- non-crystalline (TiO2)0.68(ZrO2)0.32: r²SCAN+rVV10 (remark: a learned potential made the glass) mean Born effective charge (BEC) on oxygen atoms -2.62 e, mean Born effective charge (BEC) on titanium atoms 5.13 e, mean Born effective charge (BEC) on zirconium atoms 5.44 e
- amorphous Si59B41 oxide: r²SCAN+rVV10 (remark: a learned potential made the glass; the cells have voids) mean Born effective charge (BEC) on boron atoms 2.21 e, mean Born effective charge (BEC) on oxygen atoms -1.56 e, mean Born effective charge (BEC) on silicon atoms 3.22 e
- non-crystalline (TiO2)0.734(Nb2O5)0.12(Al2O3)0.089(La2O3)0.057: r²SCAN+rVV10 (remark: a learned potential made the glass) mean Born effective charge (BEC) on aluminum atoms 3.40 e, mean Born effective charge (BEC) on lanthanum atoms 4.54 e, mean Born effective charge (BEC) on niobium atoms 6.00 e, mean Born effective charge (BEC) on oxygen atoms -2.52 e, mean Born effective charge (BEC) on titanium atoms 5.08 e
- amorphous Si oxynitride with 20% N: r²SCAN+rVV10 (remark: a learned potential made the glass) mean Born effective charge (BEC) on nitrogen atoms -2.00 e, mean Born effective charge (BEC) on oxygen atoms -1.69 e, mean Born effective charge (BEC) on silicon atoms 3.19 e
- non-crystalline (La2O3)0.399(HfO2)0.601: r²SCAN+rVV10 (remark: a learned potential made the glass) mean Born effective charge (BEC) on hafnium atoms 4.80 e, mean Born effective charge (BEC) on lanthanum atoms 4.17 e, mean Born effective charge (BEC) on oxygen atoms -2.59 e
- amorphous Sb25Si20Ge13Se42: r²SCAN+rVV10 (remark: a learned potential made the glass) mean Born effective charge (BEC) on germanium atoms 1.02 e, mean Born effective charge (BEC) on antimony atoms 0.41 e, mean Born effective charge (BEC) on selenium atoms -1.55 e, mean Born effective charge (BEC) on silicon atoms 1.95 e
- non-crystalline (HfO2)0.83(Ta2O5)0.17: r²SCAN+rVV10 (remark: a learned potential made the glass) mean Born effective charge (BEC) on hafnium atoms 5.13 e, mean Born effective charge (BEC) on oxygen atoms -2.50 e, mean Born effective charge (BEC) on tantalum atoms 5.88 e
- amorphous Ge9Se75S16: r²SCAN+rVV10 (remark: a learned potential made the glass) mean Born effective charge (BEC) on germanium atoms 2.43 e, mean Born effective charge (BEC) on sulfur atoms -0.65 e, mean Born effective charge (BEC) on selenium atoms -0.16 e
- non-crystalline (ZrO2)0.521(HfO2)0.438(La2O3)0.042: r²SCAN+rVV10 (remark: a learned potential made the glass) mean Born effective charge (BEC) on hafnium atoms 4.98 e, mean Born effective charge (BEC) on lanthanum atoms 4.33 e, mean Born effective charge (BEC) on oxygen atoms -2.54 e, mean Born effective charge (BEC) on zirconium atoms 5.14 e
- non-crystalline (SiO2)0.57(CaO)0.43: r²SCAN+rVV10 (remark: a learned potential made the glass) mean Born effective charge (BEC) on calcium atoms 2.35 e, mean Born effective charge (BEC) on oxygen atoms -1.76 e, mean Born effective charge (BEC) on silicon atoms 3.08 e
- non-crystalline Si17Te83 (at.%): r²SCAN+rVV10 (remark: a learned potential made the glass) mean Born effective charge (BEC) on silicon atoms 2.00 e, mean Born effective charge (BEC) on tellurium atoms -0.41 e
- non-crystalline (TiO2)0.742(La2O3)0.258: r²SCAN+rVV10 (remark: a learned potential made the glass) mean Born effective charge (BEC) on lanthanum atoms 4.36 e, mean Born effective charge (BEC) on oxygen atoms -2.53 e, mean Born effective charge (BEC) on titanium atoms 4.69 e
- amorphous In43Ge22Sn19Si16 oxide: r²SCAN+rVV10 (remark: a learned potential made the glass) mean Born effective charge (BEC) on germanium atoms 3.44 e, mean Born effective charge (BEC) on indium atoms 3.31 e, mean Born effective charge (BEC) on oxygen atoms -1.95 e, mean Born effective charge (BEC) on silicon atoms 3.30 e, mean Born effective charge (BEC) on tin atoms 3.96 e
- non-crystalline Hf0.74Si0.26O0.938N0.708: r²SCAN+rVV10 (remark: a learned potential made the glass) mean Born effective charge (BEC) on hafnium atoms 4.80 e, mean Born effective charge (BEC) on nitrogen atoms -2.98 e, mean Born effective charge (BEC) on oxygen atoms -2.48 e, mean Born effective charge (BEC) on silicon atoms 3.46 e
- amorphous Zn67Ge28Al5 oxide: r²SCAN+rVV10 (remark: a learned potential made the glass) mean Born effective charge (BEC) on aluminum atoms 2.78 e, mean Born effective charge (BEC) on germanium atoms 3.38 e, mean Born effective charge (BEC) on oxygen atoms -1.92 e, mean Born effective charge (BEC) on zinc atoms 2.11 e
- non-crystalline Ga29Sb18Se29S24 (at.%): r²SCAN+rVV10 (remark: a learned potential made the glass) mean Born effective charge (BEC) on gallium atoms 2.65 e, mean Born effective charge (BEC) on sulfur atoms -2.19 e, mean Born effective charge (BEC) on antimony atoms 1.67 e, mean Born effective charge (BEC) on selenium atoms -1.88 e
- amorphous Ge24Sb8S50Te18: r²SCAN+rVV10 (remark: a learned potential made the glass) mean Born effective charge (BEC) on germanium atoms 2.61 e, mean Born effective charge (BEC) on sulfur atoms -1.57 e, mean Born effective charge (BEC) on antimony atoms 2.66 e, mean Born effective charge (BEC) on tellurium atoms -0.26 e
- amorphous Hf59Nb29Y12 oxide: r²SCAN+rVV10 (remark: a learned potential made the glass) mean Born effective charge (BEC) on hafnium atoms 5.13 e, mean Born effective charge (BEC) on niobium atoms 5.76 e, mean Born effective charge (BEC) on oxygen atoms -2.49 e, mean Born effective charge (BEC) on yttrium atoms 4.03 e
- non-crystalline (Al2O3)0.429(MgO)0.486(ZrO2)0.086: r²SCAN+rVV10 (remark: a learned potential made the glass) mean Born effective charge (BEC) on aluminum atoms 2.70 e, mean Born effective charge (BEC) on magnesium atoms 2.01 e, mean Born effective charge (BEC) on oxygen atoms -1.89 e, mean Born effective charge (BEC) on zirconium atoms 4.55 e
- non-crystalline (In2O3)0.54(SiO2)0.413(Al2O3)0.048: r²SCAN+rVV10 (remark: a learned potential made the glass) mean Born effective charge (BEC) on aluminum atoms 2.81 e, mean Born effective charge (BEC) on indium atoms 3.25 e, mean Born effective charge (BEC) on oxygen atoms -1.97 e, mean Born effective charge (BEC) on silicon atoms 3.22 e
- non-crystalline (SiO2)0.837(Li2O)0.163: r²SCAN+rVV10 (remark: a learned potential made the glass) mean Born effective charge (BEC) on lithium atoms 1.05 e, mean Born effective charge (BEC) on oxygen atoms -1.62 e, mean Born effective charge (BEC) on silicon atoms 3.15 e
- non-crystalline (TiO2)0.817(Nb2O5)0.112(Bi2O3)0.071: r²SCAN+rVV10 (remark: a learned potential made the glass) mean Born effective charge (BEC) on bismuth atoms 4.75 e, mean Born effective charge (BEC) on niobium atoms 6.29 e, mean Born effective charge (BEC) on oxygen atoms -2.66 e, mean Born effective charge (BEC) on titanium atoms 5.29 e
- non-crystalline (Ta2O5)0.429(HfO2)0.571: r²SCAN+rVV10 (remark: a learned potential made the glass) mean Born effective charge (BEC) on hafnium atoms 5.28 e, mean Born effective charge (BEC) on oxygen atoms -2.48 e, mean Born effective charge (BEC) on tantalum atoms 5.96 e
- amorphous Zn68In32 oxide: r²SCAN+rVV10 (remark: a learned potential made the glass) mean Born effective charge (BEC) on indium atoms 3.17 e, mean Born effective charge (BEC) on oxygen atoms -2.11 e, mean Born effective charge (BEC) on zinc atoms 2.11 e